Calculated properties

ThGeTe in I4/mmm by HSE => calculated energy gap 0.00 eV
VCr3Mn2 in Cm by r²SCAN => partial DOS of V 3d states at EF per eV and V atom 0.38, partial DOS of Cr 3d states at EF per eV and Cr atom 0.66, partial DOS of Mn 3d states at EF per eV and Mn atom 0.80
GaIr₄Sn₃Sr₂ in No. 115 by r²SCAN => magnitude of e²qQ/h at the Ga site 3.95 MHz, highest ν_NQR(Ga) 1.98 MHz
AlGeTi in No. 129 by r²SCAN => dNN(Al–Ge) 2.51 Å, dNN(Ti–Ge) 2.71 Å
HfIn₂Zn in No. 123 by r²SCAN => number of 5d electrons per hafnium atom in filled states 3.5, occupied Hf 5d band center relative to the Fermi level -2.40 eV, number of 3d electrons per zinc atom in filled states 9.9, occupied Zn 3d band center relative to the Fermi level -7.82 eV, number of 5s electrons per indium atom in filled states 1.1, occupied In 5s band center relative to the Fermi level -6.60 eV
Bi₃Tm₅ in No. 62 by r²SCAN+rVV10 => volume 27.6 A^3/atom
FSe in No. 1 by r²SCAN+rVV10 => effective mass of electrons 0.41 m_0
Ba2NiAuAs2 in P-6m2 by r²SCAN+rVV10 => bare Drude plasma energy 3.01 eV, minimum unscreened ħω_p over polarizations 0.23 eV, lowest plasmon energy ħω_pl 11.35 eV, percentage of solar radiation absorbed by an opaque slab 60 %, fraction of daylight transmitted by a 10-nm-thick film 46 %, energy width ΔE of the hyperbolic window 0.16 eV